dissociation of adsorbed MoOCl into adsorbed MoO and Cl on Mo(321)
functional: RPBE//rev-vdW-DF2
ETS − EIS, with the adsorbed reactant as initial state: 0.13 eV

gas-phase dissociative ionization e⁻ + i-Si4H10 → SiH(SiH3)2⁺ + SiH3 + 2 e⁻
functional: B2GP-PLYP-D3(BJ)//ωB97X-D3(BJ)
remark: not checked against measurements
thermodynamic energy threshold E_thr at 0 K: 10.42 eV

Hf₀.₅Zr₀.₅O₂ in space group Pca2₁ (No. 29), film orientation (111), biaxial strain +3%, one Hf₁₆Zr₁₆O₆₄ SQS, switching path: uniform, polar ↔ spacer layer swap
functional: r²SCAN+rVV10
remark: not checked against measurements
half of the polarisation reversal 2P_s along the c-axis: 44.0 μC/cm²
out-of-plane Ps: 24.8 μC/cm²

electron-induced cleavage of a free Sc(SiH₃)Cl₂ molecule into neutral ScCl₂, the SiH₃⁺ fragment ion and 2 outgoing electrons
functional: B2GP-PLYP-D3(BJ)//ωB97X-D3(BJ)
remark: not checked against measurements
thermodynamic energy threshold E_thr at 0 K: 10.54 eV

the reaction CH3NC(CH3)(O)NCH3* → Me-amd* + O* on Ir(111), Me-amd: N,N'-dimethylacetamidinate
functional: rev-vdW-DF2
remark: not checked against measurements
energy of reaction with all species adsorbed separately: -0.91 eV

amorphous In-Ga-Zn oxide (In:Ga:Zn = 4:2:3), Ga atom (bonded to 4 O; 3.98 Å from the defect) at an O vacancy holding one H (charge -1; as H on metal; the missing O was bonded to 1 In, 1 Ga and 2 Zn; nearest metals Zn at 1.6 Å, In at 2.0 Å, In at 2.2 Å, Zn at 2.3 Å and Ga at 3.0 Å)
functional: DFT-r2SCAN
remark: not checked against measurements; a learned potential made the glass; it may ionize in a larger cell; metals trap two of the electrons, and in HSE06 such forms are almost never as stable as charge +1; without the cell's charged background, about 0.2 eV higher per unit of positive charge; with the core hole its sign may differ
initial-state chemical shift of the Ga 1s binding energy from its mean in the defect-free film: -0.28 eV
initial-state Ga 1s core-level binding energy shift relative to the same atom in the defect-free structure: -0.18 eV

H-covered Si(001)-2×1, with one C atom just under the site, reaction H* + H* → H2(g) (recombinative desorption) at the two atoms of one dimer (Si-H and Si-H), 2.36 nm² cell
functional: transition-state theory on rev-vdW-DF2//r²SCAN+rVV10
remark: r2SCAN+rVV10 missed its lab check on barriers
log10 of the rate coefficient for crossing the barrier, in s⁻¹, at 400 °C: -4.7
log10 of the rate coefficient for crossing the barrier, in s⁻¹, at 600 °C: -0.6
log10 of the rate coefficient for crossing the barrier, in s⁻¹, at 800 °C: 2.1
log10 of the rate coefficient for crossing the barrier, in s⁻¹, at 1000 °C: 3.9

rock salt Ga0.75Sc0.25N with La on 8.33% of the cation sites, stress-free, one quasi-random Ga32Sc12La4N48 cell
functional: DFT (LDA)
remark: not checked against measurements
lattice parameter a: 4.421 Å

monoclinic ZrO₂, Hᵢ-N_O, charge +1, spin 1/2, on the O site with 3 Zr at a mean 2.09 Å, about C1 symmetry, nucleus: O with 4 Zr at 2.17 to 2.32 Å and 1 H at 2.31 Å, 2.79 Å from the atom with the most spin
functional: DFT-HSE06
remark: this charge is never the stable one
¹⁷O principal hyperfine coupling constant (smallest in magnitude): -0.55 MHz
intermediate-magnitude principal value of the ¹⁷O hyperfine tensor: -0.73 MHz
largest-magnitude principal value of the ¹⁷O hyperfine tensor: -6.04 MHz
core-polarization contribution to the ¹⁷O isotropic hyperfine coupling constant: 1.15 MHz

dissociation of adsorbed CH₃CH₂O into adsorbed CH₃CHO and H on Rh(111)
functional: harmonic transition-state theory on r²SCAN+rVV10//rev-vdW-DF2
remark: the same calculation in rev-vdW-DF2 missed its lab check on barriers; the slab's lower magnetic state isn't used
log10 of the forward rate constant in s⁻¹ at 200 °C: 8.2
log10 of the forward rate constant in s⁻¹ at 300 °C: 9.0
log10 of the forward rate constant in s⁻¹ at 400 °C: 9.6
log10 of the reverse rate coefficient in s⁻¹ per surface site at 300 °C, for unit coverages of the reacting species: 6.3

amorphous-phase Ga₂O₃, O atom (neighbours Ga at 1.87 Å (which has 5 O), Ga at 1.96 Å (5 O), Ga at 1.97 Å (5 O)), pristine, quenched model 2, 1 eV broadening, energies calibrated against the measured ZnO peak
functional: LAK with a full core hole on r²SCAN geometries
remark: such values missed their lab check; a learned potential made the glass
oxygen K-edge XAS onset (0.25 Mb cross-section threshold): 532.43 eV
normalized first moment of the O K-edge XAS spectrum over 528–548 eV: 538.97 eV
X-ray absorption peak energy Ep (O K edge, 1st of 4 peaks): 534.0 eV
hν at the 2nd of 4 O K-edge absorption maxima: 538.1 eV
O K-edge XANES peak position (peak 3 of 4): 540.4 eV
photon energy of the 4th of 4 absorption maxima at the oxygen K edge: 545.4 eV

anatase TiO2 with 1 Sr for Ti and 1 O vacancy in 8 formula units, lowest arrangement found, stress-free, space group P1
functional: DD-PBE0 on r²SCAN+rVV10 geometries
remark: not checked against measurements; the anatase cell is probably only metastable; the anatase cell is partly reconstructed
theoretical band gap Eg: 4.25 eV

amorphous WO₃ with 4.1 OH/nm² (model of the native oxide on W), reaction O-H* + MoO2Cl2 → O-MoO2Cl* + HCl, simulation cell cross-section 1.46 nm²
functional: ωB97M-V//r²SCAN+rVV10
remark: not checked against measurements; one patch of a glass that a learned potential made; other bonds change too
energy change of reaction from isolated reactants to adsorbed products: -0.39 eV
ΔEr for non-interacting reactants going to non-interacting products: -0.04 eV
energy of desorption of the volatile product: 0.36 eV

wurtzite AlN, Cᵢ
functional: r²SCAN with HSE06 band edges
remark: a lower state may be missing; the host's gap may be too narrow
(2+/+) defect level above the top of the valence band: 2.05 eV
(2+/+) defect level below the bottom of the conduction band: 3.55 eV
(+/0) defect level above the top of the valence band: 2.87 eV
(+/0) defect level below the bottom of the conduction band: 2.73 eV
(0/-) defect level above the top of the valence band: 3.87 eV
(0/-) defect level below the bottom of the conduction band: 1.73 eV

low-density a-InGaZnO₄ model with ρ = 5.24 g·cm⁻³, O atom (bonded to 3 In at 2.05 to 2.16 Å), defect-free, melt-quenched sample 3
functional: DFT-r2SCAN
remark: such values missed their lab check; a learned potential made the glass
C_Q (e²qQ/h) of ¹⁷O: 5.01 MHz
quadrupole asymmetry parameter η: 0.32

HfO₂ in space group Pca2₁ (No. 29), (101) thin film under -2% biaxial strain
functional: DFT-r2SCAN
remark: not checked against measurements
lattice parameter a: 5.244 Å
b-axis lattice constant: 4.929 Å
cell length c: 5.054 Å

CH₂CHOH* on Ru(0001)
functional: rev-vdW-DF2
remark: this method missed its lab check on binding energies
harmonic Gibbs free energy of adsorption at 10 Pa and 200 °C: -0.22 eV
harmonic Gibbs free energy of adsorption at 10 Pa and 300 °C: 0.05 eV
harmonic Gibbs free energy of adsorption at 10 Pa and 400 °C: 0.33 eV

the gas-phase dissociative ionization e⁻ + Ir(CO)(NH3) → Ir(NH3)⁺ + CO + 2 e⁻
functional: CCSD(T)//ωB97X-D3(BJ)
remark: not checked against measurements
thermodynamic energy threshold E_thr at 0 K: 10.39 eV

bare TiN(100) surface, H2 adsorbed on a full inhibitor layer of 3-hexyne (bound by hexyne → C6H9* + ½ H2; 2.8 per nm²), 10 Pa gas pressure, 1.78 nm² cell
functional: transition-state theory on optB88-vdW//r²SCAN+rVV10
remark: r2SCAN+rVV10 missed its lab check on layers' densities and losses
base-10 logarithm of the equilibrium fractional coverage of the intact adsorbate at 250 °C, without reactions: -9.0

a-Al₂O₃ slab with 7.2 surface OH per nm², reaction MoCl5 → MoCl4* + Cl* at a full inhibitor layer of methanethiol (bound by MeSH + OH* → CH3S* + H2O; 4.5 per nm²), simulation cell cross-section 1.11 nm²
functional: rev-vdW-DF2//r²SCAN+rVV10
remark: not checked against measurements; in the adsorbed product the ligand only bridges to the surface; one patch of a glass that a learned potential made; the slab has a lower form
energy change of reaction from isolated reactants to adsorbed products: 0.59 eV

the reactant complex of the gas-phase reaction Si(CH3)3(NHSi(CH3)3) + Si(OH)(CH3)(OSiH3)2 → Si(CH3)(OSiH3)2(OSi(CH3)3) + Si(CH3)3(NH2), singlet; second reactant: a molecular model of a silanol beside a methyl; surface modeled: a low-k organosilicate
functional: ωB97X-D3(BJ)
S − S(separated reactants) at 298 K and 1 bar: -207.9 J/(mol K)
net charge of the first reactant fragment from Hirshfeld population analysis: 0.09 e

fcc Ir(111) / 6 atomic planes of Ta-terminated anti-CdI2-type Ta2N(0001) / fcc Ir(111) junction, bottom layer first, near-coincidence cell with 9, 7 and 9 surface unit cells, strain no more than 0.2%, twist angles between neighbouring crystals' close-packed directions θ1 = 19°, θ2 = 19°, parallel lead orientations (no twin)
functional: PBEsol + SOC + Landauer transport
remark: the same calculation in r2SCAN missed its lab check on sharp joins of pure metals; an idealized interface
specific resistance: 1.35 fΩ m²
⟨R⟩, average electron reflection probability: 71.0 %
specific Landauer conductance (per unit area): 0.5254 ×10¹⁵ S/m²

the gas-phase dissociative ionization e⁻ + Ga(O)Me → GaO + CH3⁺ + 2 e⁻
functional: r²SCAN-D4//ωB97X-D3(BJ)
remark: not checked against measurements
thermodynamic energy threshold E_thr at 0 K: 12.88 eV

perovskite CaTiO₃ with 4 Ca replaced by La and 4 Ti by Al in a supercell of 8 formula units, P1, one SQS, σij = 0
functional: r²SCAN+rVV10
remark: not checked against measurements
fractional contribution of oxygen to the valence band edge: 0.96
fractional contribution of titanium to the conduction band edge: 0.86
fractional contribution of oxygen to the conduction band edge: 0.10